Simulation summary

Formula & Symmetry & System & Functional & Density of states within about 0.4 eV of the Fermi energy [states/eV per atom] & Spin polarization near the Fermi level [%] & net spin magnetic moment per cell [μ_B] & Maximum site-projected spin moment [μ_B] \\
\hline
Mg6CrNiO8 & P4/mmm & neutral O vacancy (next to 4 Mg and 2 Ni), 32-atom cell & DFT (PBEsol) & 0.164 & -16.95 & 8.386 & 2.893 \\